Computed values

When an O atom (neighbours Ga at 1.87 Å (which has 4 O), Ga at 1.88 Å (5 O), Ga at 1.89 Å (4 O); 2.45 Å from the defect) at an O vacancy (charge 0; the missing O was bonded to 2 Ga and 1 Zn; nearest metals Ga at 1.3 Å, Zn at 1.8 Å, Ga at 2.4 Å, Ga at 2.9 Å and Zn at 3.5 Å) in amorphous Ga-Zn-O with Ga:Zn = 5:1 is calculated with r²SCAN (remark: not checked against measurements; a learned potential made the glass; with the core hole its sign may differ), the O 1s BE shift (initial state only) vs. mean O BE of the defect-free film is 0.37 eV and the initial-state ΔBE(O 1s) vs. the same atom without the defect is 0.44 eV.
We ran r2SCAN+rVV10 on AlN, layered hexagonal, buckling suppressed by constraint, cation-site dopants Mg (16.7%) and Ti (16.7%) (clamped to the wurtzite phase's (0001) plane at 0% biaxial strain, one quasi-random Al32Mg8Ti8N48 cell) and found that its mean Bader charge on Al atoms is 2.52 e, its mean Bader charge on Mg atoms is 1.70 e, its mean Bader charge on Ti atoms is 2.04 e and its mean Bader charge on N atoms is -2.30 e.
When the aqueous cleavage of the Sc-N bond of Sc(OH)F(H2O)-NHSc(OH)2(H2O) (a cluster model of ScN) by HF (3 further explicit waters, etchant at 1 mol/L, a path on which the metal first binds the new group) is calculated with PBE0-D3(BJ)/SMD//B3LYP-D4 (remark: this method missed its lab check; includes the metal's uptake of water; the metal may hold too few waters; forms with a further bridge, which can be much lower, were left out), the ΔG(separated reactants → reactant complex) at 25 °C is -83.1 kJ/mol, the Gibbs free energy of the first transition state (Sc-F bond formation) relative to the separated reactants at 25 °C is -53.6 kJ/mol, the Gibbs free energy of the intermediate (bond intact, new non-water ligand on the metal) relative to the separated reactants at 25 °C is -108.0 kJ/mol, the free-energy change from the separated reactants to the second transition state (Sc–N bond scission accompanied by hydrogen transfer) at 25 °C is -63.7 kJ/mol and the ΔG_PC relative to isolated reactants (T = 25 °C) is -169.1 kJ/mol.
We ran HSE06 on a nearest-neighbor Ca(Hf)–W(Hf) pair in m-hafnium dioxide (charge -2, spin 1, about C1 symmetry, nucleus: Hf with 7 O at 1.97 to 2.30 Å, 3.39 Å from the atom with the most spin) (remark: hardly checked against measurements for such a metal; the isotropic part lacks core polarization) and found that its A_iso(¹⁷⁷Hf) is 4.11 MHz and its dipolar ¹⁷⁷Hf hyperfine coupling constant T (A∥ = a_iso + 2T) is 0.47 MHz.
We ran PBEsol on NbSi₂ (niobium disilicide) in #180 (C40 structure, in shear on (11-20) along [0001], other stresses relaxed) (remark: not checked against measurements; in r2SCAN an instability sets in before the peak) and found that its critical engineering shear strain at the stress peak is 21 %.
We ran HSE06 on the point defect Rh(Ti) in Pb₂ZrTiO₆ (PZT 50/50) in #160 (remark: less sure for a partly filled d or f shell; the carriers may be the host's own; a charge may not be stable; the host's gap is unsure) and found that its trap level E_t − E_v (1-/3-) is 3.39 eV and its trap depth E_c − E_t (1-/3-) is 0.53 eV.
When a Mo atom (bonded to O and 4 Cl, and to O of the surface) of intact adsorbed MoOCl4 on pristine (101) facet of anatase TiO₂ (coverage 0.86 per nm²) is calculated with r2SCAN+rVV10 (remark: partly dissociated, with a bond stretched by over 18%; at best metastable, as a reacted form is lower), the r(Mo-O) is 1.66 Å, the shortest Mo–Cl bond length is 2.28 Å, the longest Mo–Cl bond is 2.86 Å, the Mo(adsorbate)-O(surface) bond distance is 1.90 Å and the perpendicular height above the outermost heavy atom of the adsorbate-free substrate is 2.0 Å.
We ran HSE06 on r2SCAN geometries on an In atom (bonded to 5 O at 2.05 to 2.41 Å) in amorphous In-Ga-O with In:Ga = 2:1 (defect-free, quenched sample 3) (remark: such values missed their lab check, which had only other elements; a learned potential made the glass) and found that its ¹¹⁵In quadrupole coupling C_Q (eQV_zz/h) is -358 MHz.
When a nearest-neighbor Li(Al)–Hᵢ pair in AlN (aluminum nitride) (charge +1, spin 1, about Cs symmetry, nucleus: N with 4 Al at 1.87 to 1.90 Å, 2.91 Å from the atom with the most spin, mean of 2 alike) is calculated with PBEsol on HSE06 geometries (remark: the ground state is unsure), the a_iso(¹⁴N) is 0.84 MHz, the axial part b of the ¹⁴N hyperfine interaction (A∥ = a_iso + 2b) is 1.79 MHz, the ¹⁴N quadrupole coupling constant e²qQ/h is 0.34 MHz and the ∫(ρ↑ − ρ↓) dV over the atom's Voronoi cell is 0.067 electrons.
When the etch step CH3F(g) → CH3 (on 2 Cu) + F (on 2 Cu) (CH3F breaking its C-F bond) on bare Cu(110) (1.08 nm² cell) is calculated with transition-state theory on RPBE//r2SCAN+rVV10 (remark: not checked against measurements; its electronic state is in doubt), the log10 of the rate per vacant site in s⁻¹ for barrier crossing from the gas phase, 1 Torr and 25 °C is -21.0, the log10 of the rate per vacant site in s⁻¹ for barrier crossing from the gas phase, 1 Torr and 250 °C is -10.3 and the log10 of the rate per vacant site in s⁻¹ for barrier crossing from the gas phase, 1 Torr and 600 °C is -4.4.
When interstitial Co in B-Nb2O5 in C2/c (with the pure elements as reservoirs) is calculated with r2SCAN with HSE06 band edges (remark: a lower state may be missing; not checked against measurements), the defect formation energy with E_F halfway between the VBM and CBM is -1.96 eV and the equilibrium charge state for a mid-gap Fermi level is 3 e.
When the reaction Ir(acac)(CO)2* + O* → Ir(CO)2* + CH3C(O)2CHC(CH3)O* on Ir(100) (acac: acetylacetonate) is calculated with rev-vdW-DF2 (remark: this method puts whole depositions too far uphill), the reaction energy for separately adsorbed reactants and products is -0.25 eV.
We ran HSE06 + transition-state theory with r2SCAN prefactors on V_O in a-In-Ga-Zn-O (In:Ga:Zn = 2:3:1) (174-atom sample no. 4) (remark: a learned potential made the glass; not checked against measurements; corrected for the glass's own relaxation) and found that its log₁₀ D_q (cm² s⁻¹), q = +2, at 100 °C is -17.4, its log₁₀ D_q (cm² s⁻¹), q = +2, at 200 °C is -13.9, its log₁₀ D_q (cm² s⁻¹), q = +2, at 300 °C is -11.7 and its log₁₀ D_q (cm² s⁻¹), q = +2, at 400 °C is -10.1.
We ran r²SCAN on a nearest-neighbor F(O)–Zn(Al) pair in corundum (aluminium oxide) (charge -2, atom: Zn with 3 O at 1.98 to 2.53 Å and 1 F at 2.17 Å, part of the defect) and found that its ground-state partial charge on zinc from Bader analysis is 0.22 e.
We ran r2SCAN+rVV10 on Mg+W co-substituted GaN in the zinc blende structure (cation site fractions: Mg 37.5%, W 12.5%) (stress-free, one quasi-random Ga24Mg18W6N48 cell) (remark: not checked against measurements) and found that its ΔE vs. wurtzite (B4) is -29.6 meV per formula unit.
We ran r2SCAN on HSE06 geometries on a nearest-neighbor Ca(Y)–Ge(Y) pair in cubic yttrium(III) oxide in #206 (charge +2, spin 1, on the Y site with 6 O at a mean 2.28 Å and the Y site with 6 O at a mean 2.28 Å, about C1 symmetry, nucleus: O with 4 Y at 2.21 to 2.37 Å, 6.49 Å from the atom with the most spin) and found that its nuclear quadrupole coupling constant of ¹⁷O is -1.87 MHz and its ∫(ρ↑ − ρ↓) dV over the atom's Voronoi cell is 0.121 electrons.
We ran optB86b-vdW on r2SCAN geometries on solute Co atoms in IrSi (iridium monosilicide) in #62 (rich limits set by the pure elements or spontaneous vacancies, ignoring other compounds) (remark: not checked against measurements) and found that its Q_int (equilibrium, Ir-rich, from the most stable site) is 2.73 eV and its Q_int (equilibrium, Si-rich, from the most stable site) is 4.03 eV.
When an O atom (of a hydroxyl; neighbours Zn at 1.99 Å (which has 5 O), Zn at 2.03 Å (4 O), In at 2.57 Å (4 O); H at 0.994 Å; 0.99 Å from the defect) at interstitial H (charge -1; as a hydroxyl; nearest metals Zn at 2.4 Å, Zn at 2.4 Å, Zn at 2.7 Å, Zn at 2.7 Å and Zn at 3.0 Å) in amorphous In-Zn-O with In:Zn = 1:5 is calculated with r²SCAN (remark: such values missed their lab check; a learned potential made the glass; it may ionize in a larger cell; metals trap two of the electrons, and in HSE06 such forms are almost never as stable as charge +1; includes a lasting rearrangement of the glass; the sign means little, as η is near 1), the ¹⁷O quadrupolar coupling constant C_Q is -3.88 MHz and the η (EFG) is 0.95.
We ran ωB97M-V//r2SCAN+rVV10 on the reaction Mg(CH3COO)* + Cl* → Mg vacancy + MgCl(CH3COO)(g) at a top Mg atom (originally bonded to 5 Cl) on MgCl₂ (101̄4) (1.56 nm² cell) (remark: not checked against measurements) and found that its desorption energy of the etching product is 3.41 eV.
We ran HSE06 on Sb on Hf's site in HfZrO4 in Pc (net spin 1 μB at charge 0 and 0 μB at charge -1) (remark: one charge is never the lowest (negative U)) and found that its mass-weighted atomic displacement between the relaxed 0 and -1 charge states is 2.13 amu^½ Å and its maximum ionic displacement between the 0 and -1 charge states is 0.19 Å.
We ran HSE06 on V_O near the HfO₂/GaN(0001) interface (4.7 Å into the amorphous HfO2 from interface 2, the N face, (000-1), of GaN against HfO2, at a site bonded to 3 Hf) (remark: one site in one model; one charge is only metastable; this method missed its lab check; includes rebonding) and found that its Franck–Condon (vertical) charge transition level, 0 → +1, above the GaN valence band edge is 2.04 eV, its relaxation energy after the vertical transition from charge 0 to +1 is 1.20 eV and its ΔQ between the relaxed geometries of charge states +1 and 0 is 10.1 amu^½ Å.
When the conversion of surface-bound CH₃CH(CH₃)OH to surface-bound CH₃CH(CH₂)OH and one H adatom on Ru(0001) with acac preadsorbed at an areal density of 2.5 nm⁻² (1.59 nm² cell, acac: acetylacetonate) is calculated with harmonic transition-state theory on r2SCAN+rVV10//rev-vdW-DF2 (remark: the same calculation in rev-vdW-DF2 missed its lab check on clean surfaces' barriers; any barrier to entering the layer is left out; may be too fast, as any rise to the separated fragments isn't counted), the log10 of the unblocked reaction probability per gas-surface encounter at 300 °C (no blocking by the layer) is -3.9.
We ran r²SCAN on diffusion of the pair of substitutional S and a vacancy on Ni sites along the Σ5 (210)[001] symmetric tilt grain boundary in CsCl-type NiAl (remark: not checked against measurements; a lower path may exist) and found that its energy barrier to migration along [12̄0] is 2.57 eV.
When the band of the Si-O stretch of OH bonded to Si (mixed with the bend of OH bonded to Si; motion of the slab's own bonds; the lower in wavenumber of 2 such; 2 modes per cell) at the reacting site before the step B-O-H* + Hf(NMe2)4 → B-O-Hf(NMe2)3* + HNMe2 (earlier: BCl3 binds at O-H and loses Cl as HCl, then H2O replaces the grafted group's Cl with OH, releasing HCl (twice)) on (101)-oriented alpha-cristobalite SiO₂ with 4.9 Q3 Si-OH surface sites per nm² (1.6 nm² cell) is calculated with r2SCAN+rVV10, the d_avg of the bonds involved in the stretching mode is 1.621 Å, the longitudinal interatomic force constant (Cartesian IFC) of the bond is 27.9 eV/Å² and the relative contribution of the named vibration to the band is 45 %.